- Li2MgSiS4 (space group I-42m): GGA-PBEsol CBM effective mass 0.53 m_0